When O on C's site next to Sc on Si's site in 4H-SiC (P63mc) (in its lowest form at each charge) is calculated with HSE06 hybrid DFT (remark: not checked against measurements), the Fermi level above EV at which the stable charge state changes between 0 and -1, for a hydrostatic volume change of -1.5% is 2.615 eV, the Fermi level above EV at which the stable charge state changes between 0 and -1, for a hydrostatic volume change of +1.5% is 2.557 eV, the (0/-1) charge transition level above the VBM at +2% biaxial strain in the (001) plane is 2.709 eV, the thermodynamic transition level (0/-1) relative to the valence band maximum, uniaxial stress along [100] giving -1% strain, energetically preferred orientation is 2.488 eV and the thermodynamic transition level (0/-1) relative to the valence band maximum, uniaxial stress along [100] giving +1% strain, energetically preferred orientation is 2.633 eV. We ran HSE06 hybrid DFT on the beryllium-manganese pair (Be_i–Mn_Ga) in wurtzite GaN (P6_3mc) (lowest-energy configuration for each charge state) (remark: not checked against measurements) and found that its Fermi level above EV at which the stable charge state changes between +2 and +1, for a hydrostatic volume change of -1.5% is 0.757 eV, its Fermi level above EV at which the stable charge state changes between +2 and +1, for a hydrostatic volume change of +1.5% is 0.741 eV, its (+2/+1) charge transition level above the VBM at -2% biaxial strain in the (001) plane is 0.535 eV, its (+2/+1) charge transition level above the VBM at +2% biaxial strain in the (001) plane is 0.816 eV, its thermodynamic transition level (+2/+1) relative to the valence band maximum, uniaxial stress along [100] giving -1% strain, energetically preferred orientation is 0.660 eV and its thermodynamic transition level (+2/+1) relative to the valence band maximum, uniaxial stress along [100] giving +1% strain, energetically preferred orientation is 0.741 eV. We ran HSE06 hybrid DFT on the magnesium-fluorine pair (Mg_Hf–F_O) in HfO2 (Pca2_1) (lowest-energy configuration for each charge state) (remark: not checked against measurements) and found that its Fermi level above EV at which the stable charge state changes between -1 and -3, for a hydrostatic volume change of -1.5% is 5.845 eV, its Fermi level above EV at which the stable charge state changes between -1 and -3, for a hydrostatic volume change of +1.5% is 5.728 eV, its (-1/-3) charge transition level above the VBM at -2% biaxial strain in the (001) plane is 5.754 eV, its (-1/-3) charge transition level above the VBM at +2% biaxial strain in the (001) plane is 5.744 eV, its (-1/-3) charge transition level above the VBM at -1% strain under uniaxial stress along [100] is 5.773 eV and its (-1/-3) charge transition level above the VBM at +1% strain under uniaxial stress along [100] is 5.794 eV.